ordered Zr$_{2.5}$Ti$_{0.5}$Zn$_2$ (space group #123) was studied in r²SCAN, where its ΔE$_f$ equals -0.24 eV atom⁻¹.
Within HSE12s, the (100) surface of NbPt6Ni2 (space group C2/m) (11.0 Å film) is found to have a calculated VBM–CBM gap of 0.00 eV.
Within PBE0, a neutral Sb antisite on the In site (site 5 of 5) in In$_5$Ga$_2$As$_3$Sb$_4$ (space group #8) (42-atom host supercell) is found to have a calculated electronic gap between occupied and empty levels of 0.000 eV and a largest atomic spin magnetic moment of 0.001 μ_B.
A neutral N vacancy (next to 3 Sc and 1 Sn) in Sc2ZnSnN4 (space group Pm) (32-atom cell, from the pure elements) was studied in HSE06 (remark: doubtful: it includes the strain energy of another functional's geometry), where its formation enthalpy equals 2.91 eV.
Within r²SCAN, a Li dopant on a vanadium site in spinel Mg$_2$VO$_4$ (site fraction 1/4) is found to have a DOS near E$_F$ (about ±0.4 eV) of 0.106 states/eV per atom, a cell spin magnetic moment of 0.001 μ_B and a largest atomic spin magnetic moment of 0.000 μ_B.
MoPd6Al (space group P4/mmm) was studied in rMS-RPBEl, where its DOS near E$_F$ (about ±0.4 eV) equals 0.593 states/eV per atom, its spin polarization ratio near the Fermi energy equals 30.66 % and its largest atomic spin magnetic moment equals 0.838 μ_B.
ordered Ba$_{0.5}$Sr$_{0.5}$RhCoSn$_2$ (space group #74) was studied in PET-OMat-S (machine-learned potential), where its Voigt–Reuss–Hill shear modulus equals 28.29 GPa, its VRH-averaged elastic modulus E equals 75.36 GPa, its maximum zone-centre vibrational frequency of the computational cell equals 200.1 cm-1, its ΔH$_{mix}$ relative to BaRhCoSn$_2$ (P4/nmm) and SrRhCoSn$_2$ (P4/nmm) equals 3.118 meV per atom, its VRH Poisson's ratio equals 0.332 and its polycrystalline longitudinal elastic wave velocity v$_l$ equals 3.840 km s⁻¹.
A neutral Ti vacancy in Ti3Cu4Si2 (space group P-62m) (27-atom cell) was studied in r²SCAN, where its average outward relaxation of the first-neighbor shell around the defect equals -0.021 Å and its maximum displacement of a host atom from its unrelaxed position equals 0.367 Å.
A Pt dopant on an Au site (5-fold site) in Sr$_2$Au$_3$Sn$_4$Ge (strontium gold tin germanide) (space group #21) (site fraction 1/9) was studied in OFR2 (remark: doubtful: it includes the strain energy of another functional's geometry), where its substitution energy E$_{sub}$ equals -0.81 eV.
Within vdW-DF-cx, 1T-TaS$_2$ is found to have a DOS near E$_F$ (about ±0.2 eV) of 0.536 states/eV per atom and a mean Fermi velocity ⟨v$_F$⟩ of 5.019 10⁵ m/s.
A neutral vacancy on the Fe sublattice in Sc-Fe-Ga-Al compound ScFe$_4$Ga$_4$Al$_4$ (space group #139) (26-atom host supercell) was studied in PBEsol, where its average outward relaxation of the first-neighbor shell around the defect equals -0.010 Å and its maximum displacement of a host atom from its unrelaxed position equals 0.084 Å.
Mo$_{15}$SiSb$_{11}$ (space group #8) was studied in r²SCAN, where its DOS near E$_F$ (about ±0.4 eV) equals 0.542 states/eV per atom.